Simulation summary

When Nb in the symmetric tilt Σ3(112)/[11̄0] GB of fcc Cu (ground-state solute position, one solute per 0.63 nm² of boundary) is calculated with r²SCAN, the shortest Nb-Cu distance from the solute is 2.54 Å, the atoms-in-molecules (AIM) charge of the Nb solute atom is 1.17 e and the Voronoi volume of the Nb solute is 13.7 Å3.